Calculated properties

Q: What does HSE06 give for F on O's site next to N on O's site in α-Al2O3 (space group R-3c) (charge +1, spin 1/2, about C1 symmetry, nucleus: O with 4 Al at 1.85 to 2.02 Å, 2.64 Å from the atom with the most spin)?
A: The isotropic hyperfine interaction with the oxygen-17 nucleus is -14.0 MHz, the electron–nuclear dipolar coupling constant T for ¹⁷O (A∥ = A$_{iso}$ + 2T) is -6.73 MHz, the ¹⁷O NQCC is 2.49 MHz, the electric field gradient asymmetry parameter is 0.56, the site spin magnetisation (Voronoi-cell integration) is 0.038 electrons and the integrated s spin density inside the atomic PAW sphere is 0.002 electrons.

Task: estimate the optB88-vdW//rev-vdW-DF2 result for the reaction HfH(cyclo[CCHCHCHCH])(NH)* → Hf(cyclo[CCHCHCHCH])(NH)* + H* on Hf/N-terminated HfN(100) (remark: this method puts whole depositions too far uphill).
Answer: surface reaction energy ΔE, each adsorbate in its own cell 0.86 eV

Task: estimate the r2SCAN-D4/SMD//B3LYP-D4 result for the aqueous Si(OSiH$_{3}$)$_{3}$-OSiH$_{3}$ + H$_{2}$PO$_{4}$⁻ reaction (Si–O cleavage, SiO$_{2}$ cluster model) (explicit solvation by 3 further H2O, 1 mol dm⁻³ etchant, by an associative mechanism) (remark: this method missed its lab check; the change with temperature is unreliable).
Answer: log10(k$_{Eyring}$/s⁻¹) per bond at 80 °C with 1 mol/L etchant 2.4 and log10(k$_{Eyring}$/s⁻¹) per bond at 160 °C with 1 mol/L etchant 2.3

Task: estimate the G0W0@ωB97X-D3(BJ)//ωB97X-D3(BJ) result for gaseous Ru(PF3)2 (name: bis(trifluorophosphine)ruthenium) (remark: not checked against measurements; a ground state's spin is unsure).
Answer: binding energy of occupied level 13 counted down from the HOMO, degenerate levels counted once 19.0 eV, binding energy of occupied level 14 counted down from the HOMO, degenerate levels counted once 22.2 eV, binding energy of occupied level 15 counted down from the HOMO, degenerate levels counted once 37.8 eV and binding energy of occupied level 16 counted down from the HOMO, degenerate levels counted once 39.3 eV